Computed values

According to SevenNet-0 (machine-learned potential), SiGeO4 [I41md] has an energy of mixing from SiO2 and GeO2 in the P42/mnm structure of 32.47 meV/atom.